Calculated properties

With EAM (force field), we obtain for Cu4NiPt5 in P4/mmm, #123 a bulk modulus of 198 GPa.
Calculations on Sc_Rh⁰ in NiRhScY in F-43m, #216 (32-atom host supercell, chemical potentials taken from the elemental phases) with BEEF-vdW (remark: doubtful: it includes the strain energy of another functional's geometry) yield a formation energy of 3.0 eV.
With LDA, we obtain for P_Se (site 4 of 4) in a sheet of TaZr3Se8 (doped with 6.25% phosphorus) (remark: doubtful) a WF of 5.4 eV.
Calculations on the (10-10) BiPbK surface in P63mc, #186 (12.0 Å thick film) with GGA-PBEsol yield a computed band gap E_g of 0.0 eV.
With HSE, we obtain for N substituting for O (next to 1 Sn) in CaSnO3 in P21/c (1 in 24) a cell parameter a of 6.476 Å, a unit cell dimension b of 5.491 Å, a unit-cell edge length c of 7.315 Å, a d_avg (doped site to nearest atom) of 2.049 Å and a change in cell volume per atom of 0.334 %.
With HSE, we obtain for a sheet of PtTiSe4 an ionization energy of 5.8 eV.
With r2SCAN+SOC, we obtain for the (110) Mo8Ti surface in I4/mmm, #139 (13.3 Å thick film) a WF of 4.6 eV.
Calculations on AgAuZr2 in I4/mmm, #139 with PET-MAD-S 1.6 (machine-learned potential) yield a formation energy from the elements of -0.3 eV atom⁻¹.
With r2SCAN+rVV10, we obtain for Zn2AuPd5Ca8 in Fmm2, #42 a D(E) averaged from about 0.4 eV below to about 0.4 eV above E_F of 0.417 states/eV per atom and an alloy formation enthalpy from the Pmm2 parent compounds Ca4Au3Zn and Ca4Pd3Zn of -11.06 meV/atom.
With HISS, we obtain for GaZn8Ag2 in C2/m, #12 a D(E) averaged from about 0.4 eV below to about 0.4 eV above E_F of 0.234 states/eV per atom.
Calculations on Os2Mn2V3Ta in I4mm, #107 with RPA@r2SCAN yield a formation energy from the elements of -0.3 eV atom⁻¹.
Calculations on V_Y⁰ (18-fold site) in Al3Ni2Y in P6/mmm, #191 (36 atoms/cell) with HSE yield a D(E) averaged from about 0.4 eV below to about 0.4 eV above E_F of 0.341 states/eV per atom.
With HSE, we obtain for Cu4Al3 in R3 a Θ_D (elastic) of 416.3 K.
With r²SCAN, we obtain for the (100) tetragonal silver tantalate surface (11.0 Å thick film) an EA of 3.7 eV.
Calculations on the (10-11) AlB2-type scandium diboride surface (4.3 Å thick film) with r²SCAN yield a WF of 3.6 eV. Experiment gives ScB2 (P6/mmm) a work function of 2.9 eV (298 K).
With PET-OMAD-S (machine-learned potential), we obtain for Rb substituting for K in K₂Te₃ in Pnma (1 out of 24) (remark: doubtful: it relaxed to a cell whose proportions differ from the given one's by over 8%) an energy of substitution of 0.0 eV.
Calculations on the (11-20) surface of Co3NiCu2 in P-6m2 (3.7 Å film) with PBEsol+DMFT yield a max. long-lived d moment (PM state) of 1.604 Bohr magnetons, a maximum equal-time d-shell moment of 1.871 Bohr magnetons and a quasiparticle mass renormalization of 5.355.
With HSE, we obtain for ScLu2Rb3Po6 in C2/m, #12 an atomic volume of 38 A^3/atom.
With HSE12s, we obtain for the (001) surface of Sc5S2 in C2/c (6.2 Å film) a computed band gap E_g of 0.0 eV.
Calculations on HfP2O6Cl2 in P-3m1, #164 with SCAN+rVV10 (remark: doubtful) yield a CBM effective mass of 1.10 m0.
With SevenNet-l3i5+D3(BJ) (machine-learned potential), we obtain for a sheet of PtS2Cl2 in C2/m (3 layers) an energy of cleavage of 0.2 J m-2.
With TM, we obtain for Sb substituting for S (site 2 of 3) in In2S3 in P1 (1 in 21) (remark: doubtful: it includes the strain energy of another functional's geometry) an energy of substitution of 2.5 eV.
With PBEsol+DMFT, we obtain for V_Al⁰ (site 2 of 3) in Al3Ir4Fe in P4/mmm, #123 (32 atoms/cell) a max. long-lived d moment (PM state) of 2.942 Bohr magnetons and a maximum equal-time d-shell moment of 3.083 Bohr magnetons.
With SevenNet-l3i5 (machine-learned potential), we obtain for V_S⁰ (site 4 of 4) in Ag2SbAlS4 in P1, #1 (32-atom host supercell, chemical potentials taken from the elemental phases) a formation energy of 1.6 eV.
Calculations on the (110) surface of K3BP2 in C2/c (12.3 Å film) with r²SCAN yield a surface energy γ of 0.3 J m-2.
With LDA, we obtain for the (110) surface of VNi2Zn in P4/mmm (3.6 Å film) (remark: doubtful: it includes the strain energy of another functional's geometry) a surface energy γ of 2.5 J m-2.
With r²SCAN, we obtain for a (001) film of Sn2Ca4N (~7 Å thick, indexed on the ordered crystal's axes) a D(E) averaged from about 0.2 eV below to about 0.2 eV above E_F of 0.571 states/eV per atom.
With LDA, we obtain for the (001) RhSb surface in Pnma, #62 (6.3 Å thick film) a D(E) averaged from about 0.2 eV below to about 0.2 eV above E_F of 0.428 states/eV per atom.
With r²SCAN, we obtain for YCr4Cu3O12 in Im-3 (remark: doubtful) a D(E) averaged from about 0.4 eV below to about 0.4 eV above E_F of 0.358 states/eV per atom, a spin polarization near the Fermi level of 59.29 % and a largest local magnetic moment (spin contribution) of 1.978 Bohr magnetons.
With TM, we obtain for a (001) film of Ni3P (trinickel phosphide) (approximately 10 Å thick, with Cu on the outermost Ni sites) a WF of 3.8 eV.
With HSE06+D3(BJ), we obtain for Se_I (site 2 of 5) in CdI2 (cadmium iodide) in P-3m1, #164 (1 out of 30) a computed largest E_g near the Fermi energy of 1.905 eV, a computed energy gap between occupied and unoccupied states of 1.042 eV, a M_tot per cell of 1 Bohr magnetons and a largest local magnetic moment (spin contribution) of 0.596 Bohr magnetons. Measurements on undoped CdI2 (phase not stated) find a band gap of 3.48 eV.
Calculations on the (10-10) AlYMg surface in P-62m, #189 (12.6 Å thick film) with HSE12s yield a D(E) averaged from about 0.2 eV below to about 0.2 eV above E_F of 0.605 states/eV per atom.